Calculated properties

r2SCAN-D4/SMD//B3LYP-D4 run on reaction of Br2 with GeH2(GeH3)2 in water to give GeH3Br and GeH2Br(GeH3), undissociated molecules at 1 mol/L in pure water, no explicit solvent (remark: checked against only a few measurements) finished: Gibbs free energy of reaction at 25 °C = -236.3 kJ/mol
r2SCAN ΔSCF on r2SCAN+rVV10 geometries run on bare GaN(10-10), C atom (bonded to 2 H, C and Al; one of 2 alike) of intact adsorbed AlEt3, coverage 1.01 per nm² (remark: its lab check passed, but had no case like this; at best metastable, as a reacted form is lower) finished: BE(C 1s) relative to E_vac of the surface prior to adsorption (single-line experimental calibration) = 288.54 eV
a mean-field microkinetic model on RPBE//rev-vdW-DF2 (worse than guessing on published processes) run on thermal ALD of Mo5Si3 on Si-terminated Mo5Si3(110) from MoOCl4, then SiH3N(CH3)2, doses: 10 Pa for 2 s then 100 Pa for 10 s, with 5 s purges (remark: this model missed its lab check; saturation is unsure, as dense layers rebuild the surface; etching; that may be false, as this functional puts deposition too far uphill; the amount may depend on the film's assumed reach; etching may be this functional's error) finished: net Mo loading per cycle at T = 300 °C = -2.4 atoms/nm², net Si loading per cycle at T = 300 °C = -1.4 atoms/nm², net Mo loading per cycle at T = 400 °C = -9.4 atoms/nm², net Si loading per cycle at T = 400 °C = -5.6 atoms/nm²
r2SCAN meta-GGA run on amorphous ternary oxide containing indium and zinc in a mole ratio of 1 to 5, O atom (bonded to 1 In and 3 Zn; 2.99 Å from the defect) at an O vacancy holding one H (charge +1; as H on metal; the missing O was bonded to 4 Zn; nearest metals Zn at 1.9 Å, Zn at 2.0 Å, Zn at 2.1 Å, Zn at 3.1 Å and Zn at 3.1 Å) (remark: not checked against measurements; a learned potential made the glass; without the cell's charged background, about 0.2 eV higher per unit of positive charge; with the core hole its sign may differ) finished: initial-state chemical shift of the O 1s binding energy from its mean in the defect-free film = 0.06 eV, O 1s binding energy shift in the initial-state approximation, relative to the same atom without the defect = -0.10 eV
DFT (PBEsol) run on hydroxylated (0001) surface of α-Al2O3 at a bridging OH coverage of 15.3 nm⁻², band of the Hf-O stretch of OH bonded to Hf (one mode per cell) at the reacting site after the step O-H* + O-Hf(OH)3* → (O)2Hf(OH)2* + H2O (earlier: HfCl4 binds at O-H and loses Cl as HCl, then H2O replaces the grafted group's Cl with OH, releasing HCl (three times)), 1.4 nm² cell (remark: the product may have lower forms) finished: mean internuclear distance r of the bonds taking part in the stretch = 1.964 angstrom
LAK on r2SCAN+rVV10 geometries run on γ-InSe (R3m) with As on 3.12% of the Se sites (5.3×10²⁰ cm⁻³), bulk layered crystal, periodic array of neutral dopants, site beside 3 In (in its layer's lower half, along z), at the undoped r2SCAN+rVV10 lattice, site symmetry 3m, no spin-orbit coupling (remark: not checked against measurements; another form is close in energy, and other methods may prefer it) finished: free holes per dopant = 1
PBEsol ΔSCF on r2SCAN+rVV10 geometries run on bare Mo(110), C atom (bonded to H and 2 C, and to 2 Mo of the surface; one of 2 alike) of intact adsorbed CpH, coverage 0.89 per nm² (remark: not checked against measurements) finished: core-level C 1s binding-energy shift (relative to C bonded to H and 2 C in gaseous CpH, C-C 1.35 to 1.49 Å, after adding the adsorbate-free surface's work function) = -0.94 eV
r2SCAN molecular dynamics run on rearranged form of bare β-Ga2O3(010), recoil ejection of Ga from the surface, kick 25° from the outward normal at a random open azimuth to the Ga atom, which has 4 Ga-O bonds to the surface and lies 0.29 Å below the highest atom, 1.37 nm² cell at 0 K, one trajectory after a recoil of 15.52 eV finished: highest force resisting the escape of Ga from the surface = 5.66 eV/Å, gallium height increase Δh at peak force = 0.89 angstrom, emission angle with respect to the normal at the moment the gallium escapes the surface = 37 degrees, kinetic energy of the outgoing gallium atom transverse to the surface normal as it comes free = 1.31 eV, Ek(slab) when the Ga gets clear of the surface = 1.46 eV, largest substrate-atom displacement u_max at the instant the emitted Ga gets clear = 1.83 angstrom
HSE06 hybrid DFT run on α-quartz SiO2 (space group P3_221), Mg–Sn defect pair (Mg(Si)–Sn(Si)), in its lowest form at each charge (remark: not checked against measurements) finished: minimum principal component of the elastic dipole tensor, charge state -2, Fermi level at the valence band maximum (positive for expansion) = 0.0 eV, intermediate principal value of the elastic dipole tensor (positive = expansive) for charge state -2, Fermi level at the VBM = 5.0 eV, highest principal component of the elastic dipole tensor, P_max (charge state -2, Fermi level at the valence band maximum, positive for expansion of the host) = 10.9 eV
HSE06 on r2SCAN geometries run on amorphous ternary oxide containing indium and zinc in a mole ratio of 1 to 2, Zn atom (bonded to 4 O; 2.63 Å from the defect) at interstitial H (charge -1; as H on metal; nearest metals Zn at 1.7 Å, Zn at 1.7 Å, Zn at 2.6 Å, Zn at 2.7 Å and Zn at 2.9 Å) (remark: such values missed their lab check; a learned potential made the glass; usually not the lowest form at this charge; includes a lasting rearrangement of the glass) finished: C_Q(⁶⁷Zn) = 21.9 MHz
LDA + Landauer transport run on the fcc Rh(111) / about 10 Å of melt-quenched Ti2ON / fcc Rh(111) junction, the lowest in energy of 3 small samples, listed from the bottom up, close-packed rows parallel, the two leads aligned (remark: the same calculation in r2SCAN missed its lab check on sharp joins of pure metals; a learned potential made the glass; its magnetic state is unsure) finished: spin-up resistance-area product = 9.36 fΩ m², RA_↓ = 9.36 fΩ m²
PBEsol on HSE06 geometries run on ferroelectric orthorhombic HfO2, Ta substituting for Hf, charge -1, spin 1, about C1 symmetry, nucleus: Ta with 7 O at 2.12 to 2.31 Å, part of the defect and with the most spin (remark: transition-metal guests' couplings missed their lab check; the electron may be partly the host's own; the orbital term is left out, and may be large; the isotropic part lacks core polarization) finished: dipolar hyperfine coupling constant of ¹⁸¹Ta (T in A∥ = a_iso + 2T) = 14.7 MHz
DD-PBE0 on HSE06 geometries run on rutile GeO2, Ga–Si defect pair (Ga(Ge)–Si(Ge)), charge 0, spin 1/2, about Cs symmetry, nucleus: Ge with 6 O at 1.87 to 1.92 Å, 4.27 Å from the atom with the most spin, mean of 2 alike finished: ⁷³Ge NQCC (eQV_zz/h) = 17.8 MHz, site spin magnetisation (Voronoi-cell integration) = 0.000 electrons
HSE06 hybrid DFT run on baddeleyite (ZrO2), N–N defect pair (N(O)–N(O)), charge +3, spin 1/2, on the O site with 3 Zr at a mean 2.09 Å and the O site with 3 Zr at a mean 2.09 Å, about C1 symmetry, nucleus: Zr with 6 O at 2.04 to 2.26 Å and 1 N at 2.49 Å, 2.49 Å from the atom with the most spin (remark: the isotropic part is numerically unsure by about 3 MHz; the isotropic part lacks core polarization) finished: zirconium-91 principal hyperfine coupling (smallest in magnitude) = -9.91 MHz, intermediate-magnitude principal value of the ⁹¹Zr hyperfine tensor = -10.2 MHz, A(⁹¹Zr) principal value (largest in magnitude) = -19.5 MHz
DD-PBE0 on HSE06 geometries run on wurtzite AlN (space group P6_3mc), Y–N defect pair (Y(Al)–N(i)), charge +1, spin 1, about C1 symmetry, nucleus: Al with 4 N at 1.81 to 1.86 Å, 1.81 Å from the atom with the most spin (remark: the isotropic part lacks core polarization) finished: isotropic component of the aluminum-27 hyperfine interaction = 9.70 MHz, axial part b of the aluminum-27 hyperfine interaction (A∥ = A_iso + 2b) = 3.99 MHz
HSE06 on r2SCAN geometries run on amorphous ternary oxide containing indium and gallium in a mole ratio of 1 to 2, O atom (bonded to 1 In and 2 Ga; 3.11 Å from the defect) at an O vacancy (charge 0; the missing O was bonded to 1 In and 2 Ga; nearest metals In at 1.7 Å, Ga at 1.8 Å, Ga at 2.8 Å, Ga at 3.1 Å and In at 3.3 Å) (remark: such values missed their lab check; a learned potential made the glass; includes a lasting rearrangement of the glass) finished: electric quadrupole coupling constant C_Q of the O-17 nucleus = 5.17 MHz
RPBE on rescaled r2SCAN geometries run on Ti2N (space group P42/mnm), interstitial B, another low site, B takes a site of N and pushes that atom out, B next to 6 Ti and 1 N, host N displaced off the lattice sites, 0.18 Å from the nearest ideal N site (remark: not checked against measurements) finished: ΔE without ZPE vs. the lowest-energy r2SCAN site (B next to 6 Ti and 2 N) = 0.10 eV
HSE06 hybrid DFT run on O4 Si1 Zr1 (space group I4_1/amd), Pd interstitial, with the pure elements as reservoirs (remark: a lower state may be missing; a hybrid suits this metal reservoir poorly; not checked against measurements) finished: formation energy in the 0 charge state with the Fermi level at the valence band maximum = 5.01 eV, formation energy in the -2 charge state with the Fermi level at the valence band maximum = 15.92 eV, formation energy in the -3 charge state with the Fermi level at the valence band maximum = 22.38 eV
HSE06 hybrid DFT run on InAl7N8 (space group Cm), Sr on Al's site, an ordered alloy, on the 2a site with 4 N neighbours at a mean 1.91 Å, with the pure elements as reservoirs (remark: not checked against measurements) finished: defect formation energy at mid-gap = 4.25 eV, equilibrium charge state for a mid-gap Fermi level = -1 e, formation energy in the +1 charge state with the Fermi level at the valence band maximum = 4.94 eV, formation energy in the 0 charge state with the Fermi level at the valence band maximum = 5.44 eV, formation energy in the -1 charge state with the Fermi level at the valence band maximum = 6.53 eV
TASK run on N substituting for O near the a-HfO2/a-InGa3Zn2O8 interface, 2.3 Å into the amorphous InGa3Zn2O8 from interface 1 (remark: one site in one model; a metastable level in HSE06; includes a wider rearrangement of the stack; its depth differs with its charge; the same calculation in HSE06 missed its lab check) finished: trap energy ET − EV for the +4/+3 transition, with respect to the a-InGa3Zn2O8 valence band = 1.49 eV
HSE06 hybrid DFT run on F on O's site in amorphous In-Ga-Zn oxide (In:Ga:Zn = 2:1:3), mean over sites (remark: a learned potential made the glass; not checked against measurements; some of the neutral vacancies are shallow in r2SCAN, and may ionise in a larger cell) finished: Fermi level, counted upwards from the conduction band minimum, at which the ion takes two electrons and parts into a neutral O vacancy and a distant ion (charge +1) = 0.71 eV
r2SCAN+rVV10 run on non-polar orthorhombic (Pbcn) Hf0.5Zr0.5O2 with Se on 6.25% of the anion sites, stress-free, one quasi-random Hf16Zr16O60Se4 cell finished: effective coordination number of selenium = 3.8, average bond length of Se = 2.644 angstrom
ωB97X-D3(BJ) run on protonolysis reaction GeH4(g) + H2O2(g) → GeH3OOH(g) + H2(g) finished: ΔS_rxn at 298 K and 1 bar = -12.3 J/(mol K), ΣZPE(products) − ΣZPE(reactants) = -15.3 kJ/mol
binary-encounter-Bethe (BEB) theory on Hartree-Fock orbitals with an ωB97M-V threshold run on gaseous Ge(MeCp)2, name: bis(methylcyclopentadienyl)germanium (remark: not checked against measurements) finished: electron impact energy at maximum σ_ion = 70 eV
PBEsol on r2SCAN+rVV10 geometries run on Mn in place of Ti paired with a vacancy of O at the 180° domain wall on (100) in tetragonal BaTiO3, with a and b clamped to SrTiO3, charge 0, defect at (0.5, 0.5, 0.5) and (0.5, 0.5, 0) of the non-polar parent's cell, one defect per 65 Å² of wall, wall moving held flat (remark: not checked against measurements; one structure has almost no gap; the spin state differs between the structures; the defect partly reverses its neighbours) finished: migration barrier for the domain-wall step through the defect, easier direction = 0.131 eV, activation energy for the domain wall to step through the defect (harder direction) = 0.138 eV, overall energy barrier for the domain wall to pass the defect, easier direction = 0.382 eV, overall energy barrier for the domain wall to pass the defect, harder direction = 0.385 eV
LAK on r2SCAN geometries run on amorphous ternary oxide containing indium and zinc in a mole ratio of 2 to 1, Zn atom (neighbours O at 1.93, 1.94 and 2.06 Å; H at 1.74 Å; nearest metal Zn at 2.85 Å; 1.74 Å from the defect) at interstitial H (charge -1; as H on metal; nearest metals Zn at 1.7 Å, In at 1.9 Å, Zn at 2.8 Å, Zn at 3.0 Å and Zn at 3.4 Å) (remark: such values missed their lab check; a learned potential made the glass; usually not the lowest form at this charge; includes a lasting rearrangement of the glass) finished: C_Q(⁶⁷Zn) = -25.1 MHz, EFG asymmetry parameter η = 0.51
HISS run on interstitial oxygen near the interface between amorphous HfO2 and the underlying amorphous InGaZnO4, 1.1 Å into the amorphous InGaZnO4 from interface 1, bonded to 1 Hf + 1 O + 1 Zn at charge +2, bonded to 2 In + 1 Zn at charge -2, Fermi level at the VBM of amorphous InGaZnO4, against O2 molecules (remark: one site in one model; includes a wider rearrangement of the stack; not checked against measurements) finished: formation energy (q = +1) = -0.90 eV
r2SCAN meta-GGA run on ZnO (hexagonal, P63mc) with 2.78% Re occupancy on the Zn site (1.2×10²¹ cm⁻³), periodic array of neutral dopants, at the undoped r2SCAN lattice, site symmetry 1, no spin-orbit coupling (remark: not checked against measurements; another form is close in energy, and other methods may prefer it) finished: calculated impurity-band centre of the third-lowest majority-spin in-gap band, measured from the valence-band maximum = 1.21 eV, calculated bottom of the third-lowest majority-spin impurity band in the gap (above the valence band edge) = 1.14 eV, calculated top of the third-lowest majority-spin impurity band in the gap (above the valence band edge) = 1.28 eV, fractional occupation of the third-lowest majority-spin gap-state band = 100 %, share on Re of the third-lowest majority-spin impurity band in the gap = 61 %, share on Re's neighbors of the third-lowest majority-spin impurity band in the gap = 23 %
HSE06 hybrid DFT run on beta-Si3N4, Pd substituting for Si, charge -3, spin 1/2, about C1 symmetry, nucleus: N with 3 Si at 1.72 to 1.77 Å, 4.73 Å from the atom with the most spin finished: ¹⁴N A-tensor eigenvalue of smallest magnitude = 3.40 MHz, intermediate-magnitude principal value of the ¹⁴N hyperfine tensor = 3.47 MHz, principal ¹⁴N hyperfine coupling constant of largest magnitude = 5.05 MHz, core-polarization contribution to the ¹⁴N isotropic hyperfine coupling constant = -0.42 MHz
r2SCAN meta-GGA run on polar orthorhombic (Pca21) ZrO2 with Zn on 3.12% of the cation sites and compensating vacancies on 1.56% of the O sites, (111) film at +2% biaxial strain, one quasi-random Zr31ZnO63 cell, uniform polarization reversal through the tetragonal structure (remark: the same calculation in r2SCAN+rVV10 missed its lab check; real films switch at far lower fields) finished: intrinsic switching field from the maximum slope of the energy path, forward = 5.6 MV/cm, backward intrinsic coercive field (maximum-slope estimate from the switching path) = 5.6 MV/cm
DD-PBE0 run on interstitial H in amorphous In-Sn-Zn-O with an In:Sn:Zn atomic ratio of 4:1:1, mean over sites, Fermi level at the conduction band minimum, against ½H2 (remark: a learned potential made the glass; not checked against measurements; some of its traps are shallow in r2SCAN, and may ionise in a larger cell) finished: defect formation energy, q = -1 = 0.68 eV
HSE06 hybrid DFT run on MgZn3Se4 (space group P-43m), Ru on Zn's site, an ordered alloy finished: emission FWHM at 300 K for hole capture in charge state -1 = 0.25 eV